Simulation summary

USb (P63/mmc) (started as wurtzite) was studied in PET-OMat-S (machine-learned potential), where its minimum optical phonon frequency ω_min at the Γ point (imaginary modes negative) equals 27.56 cm^-1.